formula  symmetry  case  method  result
LiTlS  P4/nmm  interstitial Li, in the growth that favours it most  r2SCAN+rVV10 with HSE06 band edges  formation energy in the +1 charge state with the Fermi level at the valence band maximum -0.12 eV; formation energy in the 0 charge state with the Fermi level at the valence band maximum 1.38 eV; formation energy in the -1 charge state with the Fermi level at the valence band maximum 3.13 eV
orthorhombic InAl4Sb5 (indium aluminum antimonide)  Imm2  (010) face, outermost layer InSb, subsurface AlSb, from the bulk band edges  DFT-HSE06  ionization potential (IP) 4.9 eV
orthorhombic CrThS3 (chromium thorium sulfide)  Pnma  (100) face, outermost layer 2 S, subsurface Th and S, from the bulk band edges  DFT-HSE06  ionization potential (IP) 5.1 eV
La4AsS3  I4/mmm  (100) surface, ending in La4AsS3 over La4AsS3  r2SCAN+rVV10  Δz of surface S (positive away from the slab center) 0.02 Å; Δz of surface La (positive away from the slab center) -0.15 Å; Δz of surface As (positive away from the slab center) 0.19 Å